| Formula | Symmetry | System | Method | Remark | Result |
|---|---|---|---|---|---|
| Ni2Rh4Ti2B | I4/mmm | +1% uniaxial strain along [110] | DFT-HSE06 | - | volume 12.5 Å³ per atom |
| Ni2WTiSi2 | P2_1/m | at 10 GPa | DFT (LDA) | - | density of states within about 0.4 eV of the Fermi level 0.608 states/eV per atom |
| In6NSb5 | Pmmm | - | v2-sregTM | doubtful | extinction coefficient at 589 nm 5.145 |
| Ti4SrBa5O14 | Amm2 | at 3 GPa | DFT-r2SCAN | - | volume 13.8 Å³ per atom |
| Sr2Si3O8 | C2/m | - | DFT-HSE06 | - | volume 11.3 Å³ per atom |
| SnTi2Hf2S10 | C2/m | +0.8% biaxial strain in the (100) plane | rev-vdW-DF2 | - | electron effective mass 0.68 electron masses |
| Sn4TeS7 | P3m1 | -1.5% biaxial strain in the (0001) plane | HSE06+D3(BJ) | - | calculated smallest direct gap 1.454 eV; hole mass (harmonic mean over directions) 0.489 m_e |
| Ti5CrMn6 | Immm | - | DFT-r2SCAN | - | density of states within about 0.4 eV of the Fermi level 0.944 states/eV per atom |